Calculated properties

optB88-vdW//rev-vdW-DF2 gives CCO adsorbed on the Cu(111) surface (remark: the same calculation in rev-vdW-DF2 missed its lab check) a formation energy referenced to gas-phase CH4, H2O and H2 of 3.68 eV.
optB88-vdW//rev-vdW-DF2 predicts that CH3C(CH2)O adsorbed on the Ru(10-15) surface (remark: the same calculation in rev-vdW-DF2 missed its lab check) has a formation energy referenced to gas-phase CH4, H2O and H2 of 1.18 eV.